According to DFT-PBEsol, LiNi2Ge (Fm-3m) (on the lattice of LiNi2Sn) has a bulk elastic modulus of 63 GPa.